Computed values

* gas-phase dissociative electron attachment e⁻ + c-C4F7 → C4F6⁻ (SMILES FC1(F)[C]C(F)(F)C1(F)F) + F, parent molecule: heptafluorocyclobutyl radical: r2SCAN-D4//ωB97X-D3(BJ) (remark: not checked against measurements) E_th (thermochemical, 0 K) 2.27 eV
* 4H-SiC [P6_3mc], hydrogen at an interstitial site complexed with nitrogen at an interstitial site, 4H polytype, charge +1, spin 1/2, about Cs symmetry, nucleus: N with 1 C at 1.35 Å and 2 Si at 1.75 to 1.77 Å, part of the defect and with the most spin: HSE06 ¹⁴N Fermi contact hyperfine constant 19.0 MHz, axial part b of the ¹⁴N hyperfine interaction (A∥ = a_iso + 2b) 25.2 MHz, ¹⁴N NQCC -1.36 MHz, η_Q 0.60, ∫(ρ↑ − ρ↓) dV over the atom's Voronoi cell 0.466 electrons, net s-electron spin within the atom's projector augmented-wave sphere 0.013 electrons
* CuNbTe2 [P2_1/m], r2SCAN-relaxed structure, b < a < c: r2SCAN + Boltzmann transport with a constant relaxation time (remark: this method missed its lab check on Hall coefficients for a constant mean free path; so anisotropic that a polycrystal's value can lie far from the mean) direction-averaged initial slope dρ_H/dB of the ordinary Hall resistivity at 295 K (negative if electron-like) 2.90 ×10⁻¹⁰ m³/C
* saturated AlN(10-10) with one Al–NH2 bond per topmost Al and one N–H bond per topmost N, band of the Mo-N stretch of NH bonded to Al and Mo (mixed with the Al-N stretch of NH bonded to Al and Mo; bend of NH bonded to Al and Mo; one mode per cell) at the reacting site after the step N-H* + MoO2Cl2 → N-MoO2Cl* + HCl, 0.9 nm² supercell: rev-vdW-DF2 (remark: the product may have lower forms) harmonic vibrational wavenumber ν̃ 790 cm^-1
* wurtzite AlN with In on 33.3% of the cation sites, (0001) film at +1% biaxial strain, one quasi-random Al32In16N48 cell: HSE06 on r2SCAN+rVV10 geometries (remark: this method missed its lab check) calculated band-gap energy (counting any defect levels) 3.16 eV
* amorphous Ga-Zn oxide (Ga:Zn = 2:1), O atom (bonded to 2 Ga and 1 Zn; 3.07 Å from the defect) at interstitial H (charge -1; as a hydroxyl; nearest metals Zn at 2.6 Å, Zn at 2.6 Å, Zn at 2.6 Å, Zn at 2.7 Å and Zn at 2.7 Å): r2SCAN (remark: such values missed their lab check; a learned potential made the glass; metals trap two of the electrons, and in HSE06 such forms are almost never as stable as charge +1; includes a lasting rearrangement of the glass) nuclear quadrupole coupling constant C_Q of ¹⁷O 5.41 MHz, asymmetry parameter η of the electric field gradient tensor 0.82
* OsCp2 adsorbed on hydroxylated α-Al2O3(0001), with 15.3 bridging OH per nm², molecularly adsorbed at 0.73 per nm²: HSE06-D3//r2SCAN+rVV10 (remark: not checked against measurements) adsorption energy (negative if bound) -0.96 eV
* Al(CH3CH(CH3)O)(CH3)2 on the Al-terminated γ-TiAl(110) surface: r2SCAN+rVV10//rev-vdW-DF2 (remark: the same calculation in rev-vdW-DF2 missed its lab check; the slab's lower magnetic state isn't used) adsorption energy E_ads (negative = bound) -2.16 eV, energy of formation from Al(s), CH4(g), H2O(g) and H2(g) 0.82 eV
* reaction Rh(Cp)* + H* → Rh* + CpH* on Rh(211): harmonic transition-state theory on RPBE//rev-vdW-DF2 (remark: only an estimate, as no saddle converged) log₁₀(k_1/s⁻¹), forward step, per site with θ = 1 for each adsorbed reactant, T = 200 °C 3.9, log₁₀(k_1/s⁻¹), forward step, per site with θ = 1 for each adsorbed reactant, T = 300 °C 5.4, log₁₀(k_1/s⁻¹), forward step, per site with θ = 1 for each adsorbed reactant, T = 400 °C 6.5, common logarithm of the rate constant of the back reaction in s⁻¹ per site, at 300 °C and unit coverages 9.2
* HCl-modified H-Si(111) (originally one H on each top Si, 0.9 HCl/nm² added), recoil ejection of SiCl from the surface, SiCl recoiling as a unit along the outward normal, bound to the surface by 3 Si–Si bonds, its Si initially 2.24 Å below the uppermost atom, 1.15 nm² supercell at 0 K: HSE06 on r2SCAN geometries (remark: the same calculation in r2SCAN missed its lab check on differences between elements' cohesive energies) frozen-geometry removal energy E_rem of neutral SiCl 6.42 eV
* BuOH adsorbed on diamond(100)-(2×1), with one H on each dimer atom, molecularly adsorbed at 0.99 per nm²: ωB97M-V//r2SCAN+rVV10 (remark: not checked against measurements) adsorption energy (negative if bound) -0.48 eV
* the gas-phase dissociative ionization e⁻ + Ru(chd)(CO)3 → Ru(CO)3 + chd⁺ + 2 e⁻, chd: 1,3-cyclohexadiene: B2GP-PLYP-D3(BJ)//ωB97X-D3(BJ) (remark: not checked against measurements) E_th (thermochemical, 0 K) 11.00 eV
* asymmetric 44.4° grain boundary (1 -11 5)/(-1 -1 1) (Σ21) in bcc W: r2SCAN areal excess volume 0.31 Å, minimum W–W separation 2.48 Å
* reaction Mo((CH3)3CN)2(N(CH3)2)2* + H* → Mo((CH3)3CN)2(N(CH3)2)* + HN(CH3)2* on Mo(110): rev-vdW-DF2 (remark: this method puts whole depositions too far uphill) ΔE of reaction with adsorbates at infinite separation -0.30 eV
* amorphous InGaZnO4 (a-InGaZnO4), O atom (bonded to 1 In, 1 Ga and 2 Zn; 3.01 Å from the defect) at an O vacancy holding one H (charge -1; as H on metal; the missing O was bonded to 3 In; nearest metals In at 1.9 Å, In at 2.0 Å, In at 2.2 Å, Zn at 3.0 Å and In at 3.1 Å): r2SCAN (remark: such values missed their lab check; a learned potential made the glass; it may ionize in a larger cell; metals trap two of the electrons, and in HSE06 such forms are almost never as stable as charge +1) nuclear quadrupole coupling constant C_Q of ¹⁷O -2.17 MHz, asymmetry parameter η of the electric field gradient tensor 0.22
* a regular Al-O bond near the interface of amorphous Al2O3 on amorphous In3GaZn2O8, 0.0 Å into the amorphous Al2O3 from interface 1, total charge 0, reaction: among the atoms of Al-O + H2, a step that breaks In-O, In-O, Zn-O, O-Al, O-Al, Al-O and H-H and forms Ga-H, Ga-O, In-H, Zn-O, Zn-O, O-Al, O-H and Al-O: HSE06 (remark: one path at one site in one model; a more direct path may be much lower; may include a change elsewhere in the stack; more than one step, with one saddle converged; not checked against measurements) E_a (forward) 2.45 eV, activation energy for the reverse reaction, E_a,r 2.09 eV